Simulation summary

According to DFT-PBE, TiMoN2 (R-3m) has an electronic DOS in a window of about ±0.2 eV centered on the Fermi energy of 0.542 states/eV per atom and an average Fermi velocity of 5.357 10⁵ m/s.